Calculated properties

Pt5Ge2Si3 (C2/m) by r2SCAN meta-GGA -> density of states within about 0.2 eV of the Fermi level 0.342 states/eV per atom
alpha-bismuth ferrite, +1% uniaxial strain parallel to [0001] by DFT-LDA (remark: not the ground state) -> density of states within about 0.2 eV of the Fermi level 0.772 states/eV per atom, spin polarisation near the Fermi level -54.03 %, largest spin moment on one atom 3.368 μB; vs experimental value: unstrained BiFeO3 (R3c): ordered moment 3.8 μB (for Fe, approximate)
YFeO3 (yttrium orthoferrite) (Pm-3m), same cell size and shape as YAlO3 by PBE+U -> density of states within about 0.2 eV of the Fermi level 0.275 states/eV per atom, spin polarisation near the Fermi level -39.38 %, largest spin moment on one atom 3.322 μB
Mn2NF (R-3m) by r2SCAN meta-GGA (remark: not the ground state) -> density of states within about 0.2 eV of the Fermi level 0.350 states/eV per atom, mean Fermi velocity 3.089 10⁵ m/s, spin polarisation near the Fermi level -7.44 %, largest spin moment on one atom 4.004 μB